{"formula": "amorphous SiO2 with 4.1 OH per 100 Å² of surface", "case": "RuO4 adsorbed on a full inhibitor layer of butyl(dimethylamino)dimethylsilane (bound by SiMe2(nBu)(NMe2) + H* → SiC6H15* + C2H7N; 2.1 per nm²), 1.45 nm² of surface per supercell", "xc": "transition-state theory on r2SCAN+rVV10", "remark": "not checked against measurements; one patch of a glass that a learned potential made; the slab has a lower form; with estimated vibrations", "Arrhenius activation energy of molecular desorption (250 °C) [eV]": 0.49, "log10 of the prefactor of molecular desorption in s⁻¹ (250 °C)": 15.4, "log10 of the rate constant of molecular desorption in s⁻¹ (150 °C)": 9.5, "log10 of the rate constant of molecular desorption in s⁻¹ (250 °C)": 10.7, "log10 of the rate constant of molecular desorption in s⁻¹ (350 °C)": 11.4}